compound	system	functional	remark	substitution energy (against bulk Y and bulk Nb) [eV]
amorphous NbN with one Nb atom replaced by Y	site-averaged	DFT (r2SCAN)	not checked against measurements; a learned potential made the glass	-0.58